Calculated properties

At the r2SCAN+rVV10 level, an individual Mn atom on the (100) surface of Cu shows a distance to the nearest Cu atom (at the easiest hop's saddle) of 2.40 Å, a height above the clean surface's outermost atom (at the easiest hop's saddle) of 1.96 Å, a Bader charge (at the easiest hop's saddle) of 0.52 e and a magnitude of its Hirshfeld spin moment (at the easiest hop's saddle) of 5.01 μB.